DFT results

Crystal & Case & Functional & Remark & Result \\
\hline
the reaction cyclo[C(CHCH2)CCHCHCH]* → cyclo[C(CHCH2)CCCHCH]* + H* on Ru(10-15) & - & rev-vdW-DF2 & - & C-H distance in the transition state (breaking bond) 1.58 Å; magnitude of the transition state's imaginary frequency (rigid slab) 832 cm-1; net Bader charge on the adsorbate in the transition state -0.94 e; zero-point correction to the forward barrier -0.14 eV \\
CH$_{3}$CHCHCH$_{2}$(ads) → CH$_{2}$CHCHCH$_{2}$(ads) + H(ads) on the Rh(211) surface & - & rev-vdW-DF2 & - & C-H distance in the transition state (breaking bond) 1.39 Å; magnitude of the transition state's imaginary frequency (rigid slab) 474 cm-1; net Bader charge on the adsorbate in the transition state -0.08 e; zero-point correction to the forward barrier -0.11 eV \\
CH$_{3}$CN(ads) → CH$_{2}$CN(ads) + H(ads) on NiSi(111) with mixed Ni/Si termination & - & rev-vdW-DF2 & - & C-H distance in the transition state (breaking bond) 1.59 Å; magnitude of the transition state's imaginary frequency (rigid slab) 1016 cm-1; net Bader charge on the adsorbate in the transition state -2.10 e; zero-point correction to the forward barrier -0.15 eV \\
dissociation of adsorbed HCO into adsorbed CO and an adsorbed H atom on Si-terminated PtSi(011) (axes b < a < c) & - & rev-vdW-DF2 & - & C-H distance in the transition state (breaking bond) 1.66 Å; magnitude of the transition state's imaginary frequency (rigid slab) 785 cm-1; net Bader charge on the adsorbate in the transition state -0.80 e; zero-point correction to the forward barrier -0.18 eV \\
reaction Ir(cod)(Cp)* → Ir(cyclo[CCH2CH2CHCHCH2CH2CH])(Cp)* + H* on Ir(111) & cod: 1,5-cyclooctadiene & rev-vdW-DF2 & - & C-H distance in the transition state (breaking bond) 1.35 Å; magnitude of the transition state's imaginary frequency (rigid slab) 222 cm-1; net Bader charge on the adsorbate in the transition state 0.15 e; zero-point correction to the forward barrier -0.18 eV \\
cyclo[CH$_{2}$CH$_{2}$CH$_{2}$CH$_{2}$CH$_{2}$CH$_{2}$CHCH]* → cyclo[CH$_{2}$CH$_{2}$CH$_{2}$CHCH$_{2}$CH$_{2}$CHCH]* + H* on Al-terminated θ-CuAl$_{2}$(001) & - & rev-vdW-DF2 & - & C-H distance in the transition state (breaking bond) 1.67 Å; magnitude of the transition state's imaginary frequency (rigid slab) 1095 cm-1; net Bader charge on the adsorbate in the transition state -1.96 e; zero-point correction to the forward barrier -0.20 eV \\
CHC(C)O + O → CC(C)O + OH reaction with all species adsorbed on Mo(321) & - & rev-vdW-DF2 & - & C-H distance in the transition state (breaking bond) 1.48 Å; H-O distance in the transition state (forming bond) 1.22 Å; magnitude of the transition state's imaginary frequency (rigid slab) 1462 cm-1; net Bader charge on the adsorbate in the transition state -3.09 e; zero-point correction to the forward barrier -0.16 eV \\
reaction NiCp2* → Ni(cyclo[CCHCHCHCH])(Cp)* + H* on Ni(111) & - & rev-vdW-DF2 & - & C-H distance in the transition state (breaking bond) 1.69 Å; magnitude of the transition state's imaginary frequency (rigid slab) 864 cm-1; net Bader charge on the adsorbate in the transition state -0.30 e; zero-point correction to the forward barrier -0.18 eV \\
the reaction Mo(Cp)* → Mo(cyclo[CCHCHCHCH])* + H* on Si-terminated Mo3Si(110) & - & rev-vdW-DF2 & - & C-H distance in the transition state (breaking bond) 1.66 Å; magnitude of the transition state's imaginary frequency (rigid slab) 597 cm-1; net Bader charge on the adsorbate in the transition state -0.27 e; zero-point correction to the forward barrier -0.16 eV \\
CH$_{3}$CHCH$_{2}$(ads) → CH$_{2}$CHCH$_{2}$(ads) + H(ads) on the Co(0001) surface & - & rev-vdW-DF2 & - & C-H distance in the transition state (breaking bond) 1.48 Å; magnitude of the transition state's imaginary frequency (rigid slab) 878 cm-1; net Bader charge on the adsorbate in the transition state -0.38 e; zero-point correction to the forward barrier -0.13 eV \\
CH$_{2}$N* dissociation to HCN* + H* over ε-TaN(10$\bar{1}$1) with N termination & - & rev-vdW-DF2 & - & C-H distance in the transition state (breaking bond) 1.76 Å; magnitude of the transition state's imaginary frequency (rigid slab) 712 cm-1; net Bader charge on the adsorbate in the transition state -1.54 e; zero-point correction to the forward barrier -0.15 eV \\
reaction Co(Cp)* → Co(cyclo[CCHCHCHCH])* + H* on Co/Si-terminated CoSi(100) precovered with 13.7 Si per nm² & 1.17 nm² cell & rev-vdW-DF2 & the surface itself rearranges & C-H distance in the transition state (breaking bond) 1.49 Å; magnitude of the transition state's imaginary frequency (rigid slab) 1132 cm-1; net Bader charge on the adsorbate in the transition state -0.98 e; zero-point correction to the forward barrier -0.19 eV \\
the reaction CH3C(O)CHO* + O* → CH3C(O)CO* + OH* on Cu(111) & - & rev-vdW-DF2 & - & C-H distance in the transition state (breaking bond) 1.36 Å; H-O distance in the transition state (forming bond) 1.32 Å; magnitude of the transition state's imaginary frequency (rigid slab) 1391 cm-1; net Bader charge on the adsorbate in the transition state -1.49 e; zero-point correction to the forward barrier -0.18 eV \\
C$_{2}$H$_{5}$(ads) → CH$_{3}$CH(ads) + H(ads) on NiAl(110) with mixed Al/Ni termination & - & rev-vdW-DF2 & - & C-H distance in the transition state (breaking bond) 1.88 Å; magnitude of the transition state's imaginary frequency (rigid slab) 601 cm-1; net Bader charge on the adsorbate in the transition state -0.93 e; zero-point correction to the forward barrier -0.16 eV \\
Ti(C$_{2}$H$_{5}$)(CH$_{3}$)Cl$_{2}$* -> Ti(C$_{2}$H$_{4}$)(CH$_{3}$)Cl$_{2}$* + H* on γ-TiAl(110) with Al termination & - & rev-vdW-DF2 & further bonds break past the saddle & C-H distance in the transition state (breaking bond) 1.55 Å; magnitude of the transition state's imaginary frequency (rigid slab) 507 cm-1; net Bader charge on the adsorbate in the transition state -1.53 e; zero-point correction to the forward barrier -0.11 eV \\
the reaction CH2CH* → CH2C* + H* on Sc/Si-terminated ScSi(010) (axes c < a < b) & - & rev-vdW-DF2 & - & C-H distance in the transition state (breaking bond) 1.79 Å; magnitude of the transition state's imaginary frequency (rigid slab) 679 cm-1; net Bader charge on the adsorbate in the transition state -2.10 e; zero-point correction to the forward barrier -0.20 eV \\
CH$_{2}$CHCH(ads) → CHCHCH(ads) + H(ads) on RhAl(110) with mixed Al/Rh termination & - & rev-vdW-DF2 & - & C-H distance in the transition state (breaking bond) 1.70 Å; magnitude of the transition state's imaginary frequency (rigid slab) 766 cm-1; net Bader charge on the adsorbate in the transition state -1.30 e; zero-point correction to the forward barrier -0.13 eV \\
dissociation of CH$_{3}$CHCHC* into CH$_{3}$CCHC* and H* on the Si-terminated HfSi(210) surface (lattice parameters b < c < a) & - & rev-vdW-DF2 & - & C-H distance in the transition state (breaking bond) 1.67 Å; magnitude of the transition state's imaginary frequency (rigid slab) 892 cm-1; net Bader charge on the adsorbate in the transition state -2.08 e; zero-point correction to the forward barrier -0.17 eV \\
the reaction CCHCHCO* + O* → CCCHCO* + OH* on W(110) & - & rev-vdW-DF2 & the barrier may be too low, as DFT didn't follow the whole path & C-H distance in the transition state (breaking bond) 2.03 Å; H-O distance in the transition state (forming bond) 1.02 Å; magnitude of the transition state's imaginary frequency (rigid slab) 115 cm-1; net Bader charge on the adsorbate in the transition state -2.90 e; zero-point correction to the forward barrier -0.10 eV \\
the reaction CH2N* → HCN* + H* on Si-terminated TiSi(210) (axes b < c < a) & - & rev-vdW-DF2 & - & C-H distance in the transition state (breaking bond) 1.58 Å; magnitude of the transition state's imaginary frequency (rigid slab) 918 cm-1; net Bader charge on the adsorbate in the transition state -1.95 e; zero-point correction to the forward barrier -0.15 eV \\
dissociation of adsorbed CH$_{3}$NH$_{2}$ into adsorbed CH$_{2}$NH$_{2}$ and adsorbed H on the Si-terminated (021) surface of C49-TiSi$_{2}$ (indexed with a < c < b) & - & rev-vdW-DF2 & - & C-H distance in the transition state (breaking bond) 1.66 Å; magnitude of the transition state's imaginary frequency (rigid slab) 857 cm-1; net Bader charge on the adsorbate in the transition state -0.70 e; zero-point correction to the forward barrier -0.18 eV \\
the reaction Ru(chd)* → Ru(cyclo[CH2CHCHCHCHCH])* + H* on Ru/Si-terminated CsCl-type RuSi(110) & chd: 1,3-cyclohexadiene & rev-vdW-DF2 & the barrier may be too low, as DFT didn't follow the whole path & C-H distance in the transition state (breaking bond) 1.46 Å; magnitude of the transition state's imaginary frequency (rigid slab) 645 cm-1; net Bader charge on the adsorbate in the transition state -0.01 e; zero-point correction to the forward barrier -0.14 eV \\
the reaction CH3NH* → CH2NH* + H* on Al/Co-terminated CoAl(110) & - & rev-vdW-DF2 & - & C-H distance in the transition state (breaking bond) 1.53 Å; magnitude of the transition state's imaginary frequency (rigid slab) 759 cm-1; net Bader charge on the adsorbate in the transition state -0.86 e; zero-point correction to the forward barrier -0.14 eV \\